cobalt disilicide (CoSi2) in Fm-3m, (210) slab, outer planes as cut: Co/Si2/Co/Si2 at depths of 0.0/0.6/1.2/1.8 Å by r2SCAN+rVV10//rev-vdW-DF2 (remark: not checked against measurements) => work function Φ 4.5 eV; vs measured: CoSi2 (Fm-3m): work function = 4.4 eV
Ta(110) surface alloy with 25 at.% Cr in the outermost layer by PBEsol (remark: the added element's arrangement is assumed) => work function Φ 4.7 eV
Cu(111) with a quarter monolayer of I by RPBE (remark: the added element's arrangement is assumed) => work function Φ 4.7 eV
ruthenium aluminide (RuAl) in Pm-3m, (110) slab by rev-vdW-DF2 (remark: not checked against measurements) => work function Φ 4.9 eV
one layer of pseudomorphic Ni on Co(0001) by RPBE (remark: the added element's arrangement is assumed) => work function Φ 4.7 eV
Mo(100) by r2SCAN+rVV10 (remark: the slab's magnetism may be an artefact) => work function Φ 4.1 eV